Calculated properties

crystal & system & functional & remark & result \\
\hline
a shorted capacitor of wurtzite Ga0.67Sc0.33N (0001) between Ti-ended TiB2(0001) electrodes & 8 cation planes thick, ordered alloy with zigzag chains of the rarer cation, AlB2-type TiB2 strained to fit the film, single domain & PBEsol with a finer k-mesh on r2SCAN+rVV10 geometries & the same calculation in r2SCAN+rVV10 missed its lab check; the electrode is strained by up to 5.3%; an interface reacted; rough, as the potential in the film isn't linear; includes any change in the interface's bonding & ferroelectric modulation of the electron barrier height (polarisation away from minus towards the electrode) -0.37 eV \\
parallel-plate capacitor of wurtzite-type Al$_{0.67}$Sc$_{0.33}$N(0001) with both Pt(111) plates grounded & 8 cation planes thick, ordered alloy with zigzag chains of the rarer cation, fcc Pt strained to fit the film, abrupt single-domain model, with Ru in place of the metal of the electrode's first plane at its top interface, at the top electrode & PBEsol on r2SCAN+rVV10 geometries & the same calculation in r2SCAN+rVV10 missed its lab check; an electrode reconstructed; includes any change in the interface's bonding & ferroelectric modulation of the electron barrier height (polarisation away from minus towards the electrode) -0.21 eV \\
a shorted capacitor of wurtzite Al0.86B0.14N (0001) between W(111) electrodes & 8 cation planes thick, ordered alloy with zigzag chains of the rarer cation, bcc W strained to fit the film, abrupt single-domain model & PBEsol with a finer k-mesh on r2SCAN+rVV10 geometries & the same calculation in r2SCAN+rVV10 missed its lab check; includes any change in the interface's bonding & ferroelectric modulation of the electron barrier height (polarisation away from minus towards the electrode) 0.62 eV \\
RuAl(110)/Pca2_1-Hf$_{0.5}$Zr$_{0.5}$O$_2$(001)/RuAl(110) heterostructure under short-circuit boundary conditions & 8 cation planes thick, ordered alloy, CsCl-type RuAl strained to fit the film, abrupt single-domain model, polarization counted from cubic fluorite, with 1/2 H added for each outermost cation at its top interface, at the top electrode & LDA on r2SCAN+rVV10 geometries & the same calculation in r2SCAN+rVV10 missed its lab check; includes any change in the interface's bonding & ferroelectric modulation of the electron barrier height (polarisation away from minus towards the electrode) -0.39 eV \\
a shorted capacitor of polar (Pca21) Hf0.5Zr0.5O2 (001) between Pt(111) electrodes & 8 cation planes thick, ordered alloy, fcc Pt strained to fit the film, abrupt single-domain model, polarization counted from cubic fluorite & RPBE on r2SCAN+rVV10 geometries & the same calculation in r2SCAN+rVV10 missed its lab check; the electrode is strained by up to 5.7%; an electrode reconstructed; includes any change in the interface's bonding & ferroelectric modulation of the electron barrier height (polarisation away from minus towards the electrode) -0.40 eV \\
a shorted capacitor of polar (Pca21) ZrO2 (001) between Zr-ended ZrN(111) electrodes & 8 cation planes thick, rock-salt ZrN strained to fit the film, abrupt single-domain model, polarization counted from cubic fluorite & r2SCAN+rVV10 & this method missed its lab check; the electrode is strained by up to 6.2%; a band edge is near the Fermi level in r2SCAN+rVV10, so carriers may spill into the film; electrons in the film probably pin an interface's barrier; includes any change in the interface's bonding & ferroelectric modulation of the electron barrier height (polarisation away from minus towards the electrode) 0.62 eV \\
parallel-plate capacitor of wurtzite-type Al$_{0.67}$Sc$_{0.33}$N(0001) with both Mo(110) plates grounded & 8 cation planes thick, ordered alloy with zigzag chains of the rarer cation, bcc Mo strained to fit the film, abrupt single-domain model, with Hf in place of all the outermost cations at its top interface, at the top electrode & TASK on r2SCAN+rVV10 geometries & the same calculation in r2SCAN+rVV10 missed its lab check; includes any change in the interface's bonding & ferroelectric modulation of the electron barrier height (polarisation away from minus towards the electrode) -0.17 eV \\
short-circuited W(110)/Pca2_1-HfO$_2$(001)/W(110) heterostructure & 10-cation-layer film, bcc-W strained to the film lattice, abrupt monodomain model, polarization referenced to the cubic fluorite phase & LDA on r2SCAN+rVV10 geometries & the same calculation in r2SCAN+rVV10 missed its lab check; includes any change in the interface's bonding & ferroelectric modulation of the electron barrier height (polarisation away from minus towards the electrode) -0.44 eV \\
capacitor stack at 0 V (film: wurtzite Zn$_{0.67}$Mg$_{0.33}$O (0001), both electrodes: Zr-terminated ZrB$_2$ (0001)) & 8 cation layers, ordered alloy with the minority cation in zigzag chains, AlB$_2$-structure ZrB$_2$ electrodes strained to the film's in-plane lattice, single domain & RPBE on r2SCAN+rVV10 geometries & the same calculation in r2SCAN+rVV10 missed its lab check; an interface reacted; sensitive to the k-mesh; carriers spilled into the film in r2SCAN+rVV10, so barriers and fields reflect a pinned band edge, not the interface; includes any change in the interface's bonding & ferroelectric modulation of the electron barrier height (polarisation away from minus towards the electrode) -0.83 eV \\
zero-bias junction of FE HfO$_2$(001) (Pca2_1) with Ti-terminated TiN(111) on both sides & 8 cation planes thick, rock-salt TiN strained to fit the film, abrupt single-domain model, polarization counted from cubic fluorite, with 1 O added for each outermost cation at its top interface, at the top electrode & r2SCAN+rVV10 & this method missed its lab check; includes any change in the interface's bonding & ferroelectric modulation of the electron barrier height (polarisation away from minus towards the electrode) 0.72 eV; λ$_{eff}$ 0.062 Å \\
shorted capacitor of wurtzite Al0.67Sc0.33N (0001) on Pt(111) and under Zr-ended ZrN(111) & 8 cation planes thick, ordered alloy with zigzag chains of the rarer cation, fcc Pt and rock-salt ZrN strained to fit the film, abrupt single-domain model, at the top electrode & TASK on r2SCAN+rVV10 geometries & the same calculation in r2SCAN+rVV10 missed its lab check; includes any change in the interface's bonding & ferroelectric modulation of the electron barrier height (polarisation away from minus towards the electrode) 0.58 eV \\
wurtzite-structured AlN(0001) thin film with ruthenium (0001) top and bottom electrodes shorted together & 8 cation planes thick, hcp Ru strained to fit the film, abrupt single-domain model, with 1 N added for each outermost cation at its top interface, at the top electrode & LDA on r2SCAN+rVV10 geometries & the same calculation in r2SCAN+rVV10 missed its lab check; includes any change in the interface's bonding & ferroelectric modulation of the electron barrier height (polarisation away from minus towards the electrode) 0.05 eV \\
short-circuited Mo(110)/Pca2_1-Hf$_{0.5}$Zr$_{0.5}$O$_2$(001)/Mo(110) heterostructure & 8 cation planes thick, ordered alloy, bcc Mo strained to fit the film, abrupt single-domain model, polarization counted from cubic fluorite, with Zr in place of all the outermost cations at its top interface, at the bottom electrode & PBEsol on r2SCAN+rVV10 geometries & the same calculation in r2SCAN+rVV10 missed its lab check; includes any change in the interface's bonding & ferroelectric modulation of the electron barrier height (polarisation away from minus towards the electrode) 0.13 eV \\
shorted capacitor of wurtzite Al0.67Sc0.33N (0001) on Pt(111) and under Ti(0001) & 8 cation planes thick, ordered alloy with zigzag chains of the rarer cation, fcc Pt and hcp Ti strained to fit the film, single domain, at the top electrode & RPBE on r2SCAN+rVV10 geometries & the same calculation in r2SCAN+rVV10 missed its lab check; an electrode reconstructed; an interface reacted; includes any change in the interface's bonding & ferroelectric modulation of the electron barrier height (polarisation away from minus towards the electrode) 0.26 eV \\
zero-bias junction of FE Hf$_{0.5}$Zr$_{0.5}$O$_2$(001) (Pca2_1) with Ti-terminated TiN(111) on both sides & 8 cation planes thick, ordered alloy, rock-salt TiN strained to fit the film, abrupt single-domain model, polarization counted from cubic fluorite, with 1/6 O added for each outermost cation at its top interface, at the top electrode & spin-polarized r2SCAN+rVV10 on geometries relaxed without spin & the same calculation in r2SCAN+rVV10 missed its lab check; sensitive to spin; includes any change in the interface's bonding & ferroelectric modulation of the electron barrier height (polarisation away from minus towards the electrode) 0.09 eV \\
a shorted capacitor of polar (Pca21) Hf0.5Zr0.5O2 (001) between RhAl(110) electrodes & 8 cation planes thick, ordered alloy, CsCl-type RhAl strained to fit the film, abrupt single-domain model, polarization counted from cubic fluorite & PBEsol on r2SCAN+rVV10 geometries & the same calculation in r2SCAN+rVV10 missed its lab check; includes any change in the interface's bonding & ferroelectric modulation of the electron barrier height (polarisation away from minus towards the electrode) -0.66 eV \\
shorted MIM structure with rhodium-terminated RhAl(001) plates and a (001)-oriented P4mm PbZr$_{0.5}$Ti$_{0.5}$O$_3$ insulator & 16 cation planes thick, ending in (Zr,Ti)O2 below and PbO above, ordered alloy, CsCl-type RhAl strained to fit the film, abrupt single-domain model, at the top electrode & PBEsol with a finer k-mesh on r2SCAN+rVV10 geometries & the same calculation in r2SCAN+rVV10 missed its lab check; the electrode is strained by up to 5.2%; a band edge is near the Fermi level in r2SCAN+rVV10, so carriers may spill into the film; includes any change in the interface's bonding & ferroelectric modulation of the electron barrier height (polarisation away from minus towards the electrode) 0.55 eV \\
zero-bias junction of FE HfO$_2$(001) (Pca2_1) with W-terminated WN(0001) on both sides & single-domain film of 8 cation layers, sharp interfaces, WN (NiAs structure) strained to the film lattice, P relative to cubic fluorite & TASK on r2SCAN+rVV10 geometries & the same calculation in r2SCAN+rVV10 missed its lab check; the electrode is strained by up to 6.7%; includes any change in the interface's bonding & ferroelectric modulation of the electron barrier height (polarisation away from minus towards the electrode) -0.56 eV \\
(0001)-oriented wurtzite GaN between short-circuited vanadium-terminated VN(111) electrodes & film with 8 cation planes, rocksalt VN coherently strained to it, no domain walls & RPBE on r2SCAN+rVV10 geometries & the same calculation in r2SCAN+rVV10 missed its lab check; an interface reacted; carriers spilled into the film in r2SCAN+rVV10, so barriers and fields reflect a pinned band edge, not the interface; includes any change in the interface's bonding & ferroelectric modulation of the electron barrier height (polarisation away from minus towards the electrode) -2.05 eV \\
a shorted capacitor of polar (Pca21) HfO2 (001) between N-ended NbN(111) electrodes & 8 cation planes thick, rock-salt NbN strained to fit the film, abrupt single-domain model, polarization counted from cubic fluorite & PBEsol on r2SCAN+rVV10 geometries & the same calculation in r2SCAN+rVV10 missed its lab check; an electrode reconstructed; includes any change in the interface's bonding & ferroelectric modulation of the electron barrier height (polarisation away from minus towards the electrode) -1.34 eV \\
short-circuited Ir(111)/Hf$_{0.5}$Zr$_{0.5}$O$_2$(111)/Ir(111) capacitor with the film in the ferroelectric Pca2_1 phase & 6 cation planes thick, ordered alloy, fcc Ir strained to fit the film, abrupt single-domain model, polarization counted from cubic fluorite, with 1/2 O added for each outermost cation at its top interface, at the top electrode & PBEsol with a finer k-mesh on r2SCAN+rVV10 geometries & the same calculation in r2SCAN+rVV10 missed its lab check; includes any change in the interface's bonding & ferroelectric modulation of the electron barrier height (polarisation away from minus towards the electrode) 0.24 eV \\
zero-bias junction of FE ZrO$_2$(001) (Pca2_1) with Ti-terminated TiN(111) on both sides & 8 cation planes thick, rock-salt TiN strained to fit the film, abrupt single-domain model, polarization counted from cubic fluorite, with 1 O removed for each outermost cation at its top interface, at the top electrode & RPBE on r2SCAN+rVV10 geometries & the same calculation in r2SCAN+rVV10 missed its lab check; a band edge is near the Fermi level in r2SCAN+rVV10, so carriers may spill into the film; electrons in the film probably pin an interface's barrier; includes any change in the interface's bonding & ferroelectric modulation of the electron barrier height (polarisation away from minus towards the electrode) 0.85 eV \\
short-circuited Ru(0001)/Pca2_1-HfO$_2$(111)/Ru(0001) heterostructure & 6 cation planes thick, hcp Ru strained to fit the film, abrupt single-domain model, polarization counted from cubic fluorite, with 1/2 N added for each outermost cation at its top interface, at the bottom electrode & TASK on r2SCAN+rVV10 geometries & the same calculation in r2SCAN+rVV10 missed its lab check; includes any change in the interface's bonding & ferroelectric modulation of the electron barrier height (polarisation away from minus towards the electrode) -0.16 eV \\
a shorted capacitor of wurtzite Al0.86B0.14N (0001) between Al(111) electrodes & 8 cation planes thick, ordered alloy with zigzag chains of the rarer cation, fcc Al strained to fit the film, abrupt single-domain model & LDA on r2SCAN+rVV10 geometries & the same calculation in r2SCAN+rVV10 missed its lab check; the electrode is strained by up to 5.2%; an electrode reconstructed; includes any change in the interface's bonding & ferroelectric modulation of the electron barrier height (polarisation away from minus towards the electrode) -0.02 eV \\